DFT results

wurtzite gallium(III) nitride in P63mc, nitrogen-site vacancy complexed with a lithium atom occupying a gallium lattice site, charge 0, spin 1/2, about Cs symmetry, nucleus: Ga with 3 N at 1.90 to 1.91 Å, with the most spin, mean of 2 alike; DD-PBE0 on HSE06 geometries (remark: this charge is never the stable one); quadrupole coupling eQVzz/h of ⁶⁹Ga: 73.3 MHz; net spin on the atom (in its Voronoi cell): 0.198 electrons